r2SCAN predicts that BaCa3S4 (Cmmm) has a heat of formation of -2.4 eV/atom.